Simulation summary

Formula, Case, Method, Remark, Result
an isolated pair of neutral B and I atoms, "lowest electronic state found, spin-unrestricted", scalar-relativistic MP2, unlike r2SCAN's, excess of α over β electrons at an interatomic distance of 0.5 Å 0.00; excess of α over β electrons at an interatomic distance of 1 Å 0.00
InGaZnO4 quenched into the amorphous state at 3 K ps⁻¹, "In atom (neighbours O at 2.07, 2.08, 2.15, 2.19 and 2.30 Å; nearest metal Ga at 3.04 Å; 4.04 Å from the defect) at an O vacancy (charge +1; the missing O was bonded to 1 In, 1 Ga and 1 Zn; nearest metals Ga at 1.9 Å, In at 2.1 Å, Zn at 2.2 Å, Ga at 3.6 Å and Ga at 3.7 Å)", HSE06 on r2SCAN geometries, not checked against measurements; a learned potential made the glass; this method's Ga and In couplings were 30 to 70% too small in two measured radicals; the isotropic part lacks core polarization; this form is never the stable one in HSE06, isotropic part of the ¹¹⁵In hyperfine tensor 49.7 MHz; ¹¹⁵In HFCC (smallest-magnitude principal component) 49.2 MHz; principal value of A(¹¹⁵In) with the second-largest magnitude 49.5 MHz; largest-magnitude principal value of the ¹¹⁵In hyperfine tensor 50.4 MHz
180° domain boundary on (10-10) in wurtzite InN, "zigzag IDB*, +4% biaxial strain in the c-plane", HSE06 on r2SCAN+rVV10 geometries, not checked against measurements; small changes of the gap are unreliable, "theoretical Eg (of a single domain, on the supercell's k-mesh) 0.50 eV; theoretical Eg (with the walls, on the supercell's k-mesh) 0.50 eV; VBM position relative to the single-domain VBM 0.00 eV; CBM relative to the single-domain CBM 0.00 eV"
gas-phase ion-pair formation e⁻ + BMe2Br → BMeBr⁺ + CH3⁻ + e⁻, -, PBE0-D3(BJ)//ωB97X-D3(BJ), not checked against measurements, "Eth (thermochemical, 0 K) 11.13 eV"
H-free amorphous silicon oxycarbide with 9 at.% C (Si42C10O64 model), "reaction Si-O + NH3 → Si-NH2 + H-O of one molecule with one Si-O bond, local environment of one typical 1.61 Å bond before the molecule approaches: 4 O around the attacked Si, 2 Si around the departing O, with a 129° bond angle at the latter", r2SCAN+rVV10, the glass is a bond-switching model, q_Bader(attacked Si) 3.27 e; q_Bader(leaving O) -1.63 e
corundum (Al2O3), C_Al defect, G₀W₀@r2SCAN + r2SCAN relaxation energies, the host's gap may be too narrow; not converged with the cell's size; not checked against measurements, charge-state transition level (0/+) referenced to the VBM 5.41 eV; charge-state transition level (−/0) referenced to the VBM 6.08 eV; charge-state transition level (2−/−) referenced to the VBM 6.55 eV
bixbyite In2O3, "N_i defect, charge 0, C1 symmetry, local vibrational mode: the 2nd highest of 3, an asymmetric In-N-In stretch", RPBE at r2SCAN's lattice, "its lab check passed, but had no case like this; may lie within the host's longitudinal optical band", harmonic wavenumber 636 cm^-1
bare Ru(0001), "bis(2,4-dimethylpentadienyl)ruthenium adsorbed on a full inhibitor layer of butanethiol (bound by BuSH → C4H9S* + ½ H2; 5.7 per nm²), 1.57 nm² cell, gas at 10 Pa", transition-state theory on rev-vdW-DF2//r2SCAN+rVV10, not checked against measurements; with estimated vibrations, "log10 θeq of the intact molecule at 250 °C, neglecting reactions -11.2"
reactant complex of the gas-phase ligand exchange Ru(CH3)Cp(CO)2 + AlH3 → RuHCp(CO)2 + AlH2(CH3), spin singlet, ωB97X-D3(BJ), -, Al-C bond distance (bond that forms during the reaction) 2.52 Å; Mayer bond order of the new Al–C bond made by the reaction 0.21
clean (110) surface of tungsten, "reaction Hf(NMe2)4 → Hf(NMe2)3* + NMe2* (Hf(NMe2)4 = tetrakis(dimethylamido)hafnium) at a full inhibitor layer of benzenethiol (bound by PhSH → C6H5* + S* + ½ H2; 2.0 per nm²), slab cell with a surface area of 1.48 nm²", r2SCAN+rVV10, "the inhibitors move aside, over an unknown barrier", Bader net atomic charge of the reacting W at the saddle point 0.12 e; Bader net atomic charge of the reacting Hf at the saddle point 2.39 e; Bader net atomic charge of the reacting N at the saddle point -1.21 e
gas-phase electron-impact dissociative ionization AsHI + e⁻ → H⁺ + AsI + 2e⁻, -, B2GP-PLYP-D3(BJ)//ωB97X-D3(BJ), not checked against measurements, "Eth (thermochemical, 0 K) 16.23 eV"
polar orthorhombic (Pca21) HfO2, "clamped to the polar phase's (001) plane at +2% biaxial strain, in its own lowest orientation", HSE06 on r2SCAN+rVV10 geometries, not checked against measurements, "HOMO energy relative to the polar Pca2_1 film, anion-aligned -0.03 eV; ΔEC relative to the polar Pca21 film (aligned at the anions) -0.06 eV"